Calculations on the etch step *Al + *OH + HCl(g) + H2O(g) → *Al-Cl + H2O(g) + H2O(g) (HCl turning OH into H2O, with H2O as the proton's relay) on hydroxyl-covered α-phase Al2O3(1-102), terminal OH 4.1 nm⁻², bridging OH 4.1 nm⁻² (1.22 nm² slab model) with rev-vdW-DF2//r2SCAN+rVV10 (remark: not checked against measurements) yield an E_coads (both molecules before reaction, negative when bound) of -2.32 eV and a reaction energy from separated reactants to separated products at the most favorable site found of -0.31 eV.
Calculations on the etch step (*Ge)GeF3 + HF(g) + NH3(g) → *GeH + GeF4(g) + NH3(g) (HF breaking the last Ge-Ge back bond, with NH3 as the proton's relay; once the site has reacted with 2 HF) on Ge(111):H (1 H per top Ge) (1.25 nm² slab model) with HSE06-D3(BJ)//r2SCAN+rVV10 (remark: not checked against measurements) yield an E_coads (both molecules before reaction, negative when bound) of -1.05 eV.